| crystal | space group | theory | remark | formation energy [eV per atom] |
|---|---|---|---|---|
| Mo3As | Pm-3n | DFT (PBEsol) | - | -0.06 |
| monoclinic Ta3NbAs4 | C2 | PET-OMat-S (machine-learned potential) | - | -0.56 |
| monoclinic MgCdZn2S4 | Cm | BEEF-vdW | - | -0.98 |
| orthorhombic Cs2CaBrClI2 | Immm | DFT-LDA | doubtful: it includes the strain energy of another functional's geometry | -2.13 |
| orthorhombic PbSn3Te2Se2 | Cmmm | SG4 | - | -0.36 |
| Ti2PtPdGa2 | P-6m2 | PET-MAD-S 1.6 (machine-learned potential) | - | -0.79 |
| rhombohedral KLaIn2Br6 | R3 | HSE06 hybrid DFT | - | -1.61 |
| monoclinic BaCaFe | P2_1/m | DFT (PBEsol) | - | 0.28 |